Calculated properties

Task: estimate the r2SCAN result for Bi substituting for Zr in amorphous Ni$_{50}$Zr$_{50}$ (average over sites) (remark: this method missed its lab check; a learned potential made the glass; only 2 sites gave a value; sites were chosen for an easy hop of the host's atom).
Answer: vacancy-hop activation energy relative to Zr self-diffusion (migration barrier difference minus binding energy) -0.06 eV

Q: What does PBEsol on r2SCAN geometries give for Ge substituting for Zr in amorphous Ru$_{50}$Zr$_{50}$ (average over sites) (remark: the same calculation in r2SCAN missed its lab check; a learned potential made the glass; only 1 site gave a value; sites were chosen for an easy hop of the host's atom)?
A: The vacancy-hop activation energy relative to Zr self-diffusion (migration barrier difference minus binding energy) is -0.19 eV.

Task: estimate the r2SCAN result for Hf substituting for Zr in amorphous Ni$_{50}$Zr$_{50}$ (average over sites) (remark: this method missed its lab check; a learned potential made the glass; only 2 sites gave a value; sites were chosen for an easy hop of the host's atom).
Answer: vacancy-hop activation energy relative to Zr self-diffusion (migration barrier difference minus binding energy) 0.11 eV